Simulation summary

We ran HSE06 on Ag2GeS2Te [Imm2] and found that its longest Te–X distance (X = first-shell neighbor) is 2.850 angstrom.

We ran r2SCAN on MoReS2Te2 [Imm2] (+0.8% (001) biaxial strain) and found that its longest Te–X distance (X = first-shell neighbor) is 2.909 angstrom and its εzz (z normal to the (001) plane) is -0.892 %.

When InGaAlTe3 [Cm] (+2.4% (001) biaxial strain) is calculated with HSE06+D3, the longest Te–X distance (X = first-shell neighbor) is 2.860 angstrom and the εzz (z normal to the (001) plane) is -0.482 %.

When InGa5Te3Se3 [Cm] (at 1.5 GPa) is calculated with r²SCAN+D3(BJ), the longest Te–X distance (X = first-shell neighbor) is 2.801 angstrom and the volumetric change is -6.109 %.

We ran r²SCAN+D3(BJ) on Hf3PtS4Te4 [P2/m] (+1% (100) biaxial strain) and found that its longest Te–X distance (X = first-shell neighbor) is 2.948 angstrom and its εzz (z normal to the (100) plane) is -0.473 %.